{"formula": "Ti2MnFePt2Ga2", "sg": "P-4m2", "xc": "DFT-r2SCAN", "lightness (L*)": 76, "CIELAB a*": -1, "CIELAB b*": 0.00, "CIELAB chroma C*": 1}
{"formula": "V2Ru3", "sg": "I4/mmm", "xc": "DFT-r2SCAN", "remark": "metallic, and in good metals electrons carry most of the heat", "ratio of bulk modulus to shear modulus": 2.41, "speed of longitudinal sound waves [km/s]": 6.38, "shear-wave speed cs [km/s]": 3.30, "Debye velocity [km/s]": 3.69, "T_Debye [K]": 461, "amorphous limit of the lattice thermal conductivity [W/mK]": 1.3}